Relaxed structures from a DFT study of these cases:
- the reaction C7H5O2* + H* → PhCOOH at a full inhibitor layer of benzoic acid (bound by PhCOOH + OH* → C7H5O2* + H2O; 0.7 per nm²) on methylated amorphous SiO2 (a model of SiOCH), with 2.8 Si-CH3 and 1.4 OH per nm²
- the reaction C7H5O2* + H* → C6H6 + CO2* at a full inhibitor layer of benzoic acid (bound by PhCOOH + OH* → C7H5O2* + H2O; 0.7 per nm²) on methylated amorphous SiO2 (a model of SiOCH), with 2.8 Si-CH3 and 1.4 OH per nm²

They can include metastable forms and reference structures, such as a clean host or a free molecule. Learned potentials proposed many of the starting structures, and made any amorphous part.

A slab (C11H24O57Si29), relaxed in r2SCAN+rVV10 with the first 34 atoms held:
121
Lattice="12.0481 0 0 -0.1842 12.0409 0 0 0 30" pbc="T T F"
H 6.495 8.504 6
H 1.397 2.37 6.221
H 5.891 4.253 6.189
H 11.44 11.547 6.235
O 0.269 11.591 6.618
O 0.771 2.226 6.933
O 8.161 3.645 7.092
H 10.633 4.226 7.212
Si 6.606 3.958 7.436
Si 6.571 8.685 7.449
Si 0.771 0.764 7.654
O 7.192 10.182 7.744
H 2.94 4.14 7.884
Si 9.444 3.98 8.027
O 5.941 2.668 8.148
O 7.549 7.546 8.092
O 5.076 8.57 8.086
O 2.237 0.405 8.21
O 6.488 5.182 8.481
O 9.145 0.083 8.704
O 11.695 0.874 8.784
O 9.067 5.368 8.81
O 3.884 10.753 8.875
O 9.703 2.679 8.951
Si 7.654 6.183 8.968
Si 7.948 10.878 9.001
Si 3.326 0.06 9.346
Si 10.2 1.178 9.301
Si 4.285 9.267 9.312
O 8.806 9.659 9.647
O 2.968 8.441 9.835
O 6.863 11.426 10.101
O 5.329 9.28 10.562
O 2.308 11.819 10.685
Si 3.016 4.296 9.332
O 3.008 5.891 9.469
O 4.474 1.164 9.659
Si 5.366 2.513 9.668
O 4.387 3.747 9.99
O 1.808 3.59 10.154
O 7.305 6.455 10.517
Si 2.848 7.023 10.579
O 6.538 2.621 10.806
O 10.321 1.09 10.904
Si 9.198 9.479 11.216
O 1.405 6.79 11.289
O 11.73 3.263 11.544
O 10.669 10.025 11.506
O 4.135 7.03 11.579
Si 1.305 3.308 11.671
O 9.018 7.963 11.715
Si 7.087 11.467 11.715
Si 10.468 2.34 11.92
O 9.039 3.157 11.873
Si 4.972 8.396 11.919
Si 7.578 2.409 12.033
Si 7.677 7.085 11.95
Si 1.998 0.283 12.135
O 7.939 0.844 12.069
O 8.16 10.342 12.097
O 1.961 1.92 12.224
O 0.3 11.824 12.292
O 6.412 7.955 12.515
O 1.688 4.572 12.645
O 5.855 11.285 12.745
Si 1.155 6.118 12.752
Si 11.436 10.613 12.802
O 4.002 9.234 12.893
O 8.01 5.957 13.033
O 2.756 11.584 13.217
O 0.263 9.361 13.318
O 10.756 1.825 13.417
O 11.693 6.116 13.356
O 7.064 2.761 13.532
H 9.209 3.886 13.746
O 1.922 7.168 13.741
O 10.375 11.25 13.886
Si 3.348 10.272 13.962
Si 1.133 8.475 14.362
Si 5.944 11.26 14.409
Si 10.279 0.702 14.469
O 9.151 4.266 14.633
Si 8.499 5.767 14.576
H 7.03 9.127 14.701
H 8.256 10.384 14.72
O 6.206 0.741 14.939
O 8.755 1.022 14.851
Si 7.354 1.879 14.908
Si 11.305 6.467 14.938
O 2.28 9.473 14.89
O 9.713 6.793 14.966
C 7.25 10.137 15.048
O 4.513 10.736 14.959
O 0.997 0.109 15.158
H 6.221 5.475 15.425
O 0.064 7.834 15.395
H 11.411 4.147 15.745
C 7.093 6.059 15.721
H 6.817 7.115 15.684
O 11.105 0.968 15.885
C 0.39 0.757 15.98
H 0.877 5.02 16.055
C 11.835 5.102 16.054
H 7.22 10.14 16.14
H 2.963 0.711 16.542
C 7.208 2.786 16.495
H 6.285 3.365 16.539
H 8.051 3.44 16.694
H 7.342 5.819 16.755
C 1.024 1.398 17.148
H 11.524 5.302 17.082
C 2.41 1.281 17.279
H 7.158 2.027 17.281
H 11.266 2.221 17.962
C 0.29 2.132 18.08
C 3.055 1.897 18.34
H 4.13 1.81 18.44
C 0.941 2.742 19.142
C 2.321 2.628 19.27
H 0.375 3.313 19.867
H 2.828 3.111 20.096

A slab (C5H18O57Si29), relaxed in r2SCAN+rVV10 with the first 34 atoms held:
109
Lattice="12.0481 0 0 -0.1842 12.0409 0 0 0 30" pbc="T T F"
H 6.495 8.504 6
H 1.397 2.37 6.221
H 5.891 4.253 6.189
H 11.44 11.547 6.235
O 0.269 11.591 6.618
O 0.771 2.226 6.933
O 8.161 3.645 7.092
H 10.633 4.226 7.212
Si 6.606 3.958 7.436
Si 6.571 8.685 7.449
Si 0.771 0.764 7.654
O 7.192 10.182 7.744
H 2.94 4.14 7.884
Si 9.444 3.98 8.027
O 5.941 2.668 8.148
O 7.549 7.546 8.092
O 5.076 8.57 8.086
O 2.237 0.405 8.21
O 6.488 5.182 8.481
O 9.145 0.083 8.704
O 11.695 0.874 8.784
O 9.067 5.368 8.81
O 3.884 10.753 8.875
O 9.703 2.679 8.951
Si 7.654 6.183 8.968
Si 7.948 10.878 9.001
Si 3.326 0.06 9.346
Si 10.2 1.178 9.301
Si 4.285 9.267 9.312
O 8.806 9.659 9.647
O 2.968 8.441 9.835
O 6.863 11.426 10.101
O 5.329 9.28 10.562
O 2.308 11.819 10.685
Si 3.014 4.317 9.309
O 3.054 5.912 9.41
Si 5.333 2.522 9.644
O 4.46 1.166 9.651
O 4.362 3.751 9.983
O 1.787 3.638 10.111
O 7.39 6.41 10.55
Si 2.855 7.014 10.541
O 6.497 2.641 10.755
O 10.309 1.136 10.896
O 1.377 6.769 11.168
Si 9.116 9.528 11.272
O 11.698 3.36 11.426
Si 1.269 3.357 11.618
O 4.122 7.012 11.567
O 8.953 3.242 11.685
O 10.477 10.249 11.734
Si 7.014 11.518 11.71
Si 10.394 2.487 11.788
O 9.022 7.997 11.773
Si 5.001 8.354 11.915
O 7.879 0.898 12.039
Si 7.539 2.476 11.965
Si 7.756 6.999 12.011
Si 1.971 0.315 12.117
O 7.994 10.318 12.118
O 1.926 1.961 12.167
O 0.268 11.913 12.37
O 6.422 7.823 12.525
O 1.66 4.617 12.6
Si 1.106 6.165 12.649
O 5.745 11.357 12.692
O 4.028 9.215 12.883
Si 11.305 10.842 12.998
O 8.211 5.863 13.086
O 2.695 11.586 13.22
O 10.657 2.008 13.281
O 11.655 6.139 13.269
O 6.96 2.906 13.425
O 0.038 9.541 13.543
O 1.812 7.309 13.582
Si 3.325 10.253 13.923
O 10.466 11.658 14.196
Si 1.027 8.54 14.351
Si 5.834 11.357 14.356
Si 10.054 1.132 14.46
Si 8.633 5.487 14.633
O 8.466 1.075 14.658
H 8.194 10.59 14.714
O 5.932 0.871 14.775
Si 7.099 1.984 14.788
O 9.274 3.882 14.758
H 6.997 9.294 14.766
O 2.227 9.491 14.845
Si 11.469 6.332 14.916
O 4.464 10.725 14.938
C 7.195 10.331 15.047
O 9.868 6.41 15.124
H 0.2 4.015 15.374
H 6.283 5.3 15.356
O 0.063 7.771 15.399
H 6.96 6.916 15.514
O 10.439 2.157 15.746
H 1.428 5.24 15.661
C 7.167 5.853 15.668
C 0.365 5.013 15.783
C 9.861 3.374 15.891
H 7.157 10.395 16.138
C 6.851 2.784 16.422
H 5.841 3.2 16.451
H 7.345 5.696 16.73
H 7.551 3.532 16.766
H 0.145 4.99 16.849
O 9.862 3.953 16.939
H 6.866 1.956 17.137

A slab (C4H18O55Si29), relaxed in r2SCAN+rVV10 with the first 34 atoms held:
106
Lattice="12.0481 0 0 -0.1842 12.0409 0 0 0 30" pbc="T T F"
H 6.495 8.504 6
H 1.397 2.37 6.221
H 5.891 4.253 6.189
H 11.44 11.547 6.235
O 0.269 11.591 6.618
O 0.771 2.226 6.933
O 8.161 3.645 7.092
H 10.633 4.226 7.212
Si 6.606 3.958 7.436
Si 6.571 8.685 7.449
Si 0.771 0.764 7.654
O 7.192 10.182 7.744
H 2.94 4.14 7.884
Si 9.444 3.98 8.027
O 5.941 2.668 8.148
O 7.549 7.546 8.092
O 5.076 8.57 8.086
O 2.237 0.405 8.21
O 6.488 5.182 8.481
O 9.145 0.083 8.704
O 11.695 0.874 8.784
O 9.067 5.368 8.81
O 3.884 10.753 8.875
O 9.703 2.679 8.951
Si 7.654 6.183 8.968
Si 7.948 10.878 9.001
Si 3.326 0.06 9.346
Si 10.2 1.178 9.301
Si 4.285 9.267 9.312
O 8.806 9.659 9.647
O 2.968 8.441 9.835
O 6.863 11.426 10.101
O 5.329 9.28 10.562
O 2.308 11.819 10.685
Si 3.104 4.291 9.337
O 3.168 5.885 9.47
O 4.467 1.143 9.63
Si 5.391 2.45 9.652
O 4.459 3.705 10.025
O 1.87 3.613 10.144
O 7.301 6.439 10.516
Si 2.873 7.014 10.559
O 6.624 2.304 10.705
O 10.342 1.16 10.891
O 1.387 6.728 11.145
Si 9.132 9.42 11.224
O 11.736 3.377 11.477
O 10.6 9.999 11.497
O 8.965 3.239 11.635
Si 1.317 3.352 11.644
O 4.089 7.076 11.637
Si 7.08 11.491 11.73
Si 10.428 2.52 11.791
O 8.978 7.918 11.752
Si 7.578 2.467 11.992
Si 7.656 6.987 11.997
Si 4.979 8.415 11.95
Si 1.909 0.287 12.103
O 8.07 10.294 12.092
O 1.884 1.925 12.19
O 8.197 0.821 12.311
O 0.193 11.864 12.274
O 6.402 7.905 12.527
O 1.707 4.607 12.617
Si 1.102 6.14 12.637
O 5.817 11.556 12.697
Si 11.275 10.693 12.786
O 4.077 9.32 12.936
O 7.973 5.81 13.021
O 11.631 6.075 13.188
O 2.569 11.559 13.231
O 10.511 1.936 13.289
O 6.828 2.848 13.313
O 0.033 9.528 13.535
O 1.795 7.289 13.565
Si 9.47 0.777 13.691
O 10.076 11.411 13.683
Si 3.305 10.313 13.976
Si 0.996 8.492 14.352
Si 5.837 11.639 14.417
Si 8.294 5.428 14.61
H 6.802 9.433 14.704
O 8.445 3.841 14.81
Si 11.291 6.233 14.816
H 8.122 10.586 14.816
O 6.156 1.11 14.851
O 8.612 1.271 14.911
Si 7.33 2.438 14.93
O 2.218 9.451 14.85
O 4.408 11.002 14.908
O 9.69 6.239 14.962
C 7.076 10.428 15.061
O -0.047 7.668 15.297
H 11.602 3.898 15.424
H 5.981 5.798 15.36
H 6.933 7.281 15.45
H 1.073 4.79 15.63
C 6.96 6.204 15.624
C -0.01 4.843 15.757
H 6.989 10.428 16.151
H 5.673 3.414 16.445
C 6.652 2.948 16.589
H 7.116 6.04 16.691
H 11.83 4.949 16.824
H 7.289 3.647 17.125
H 6.477 2.062 17.199
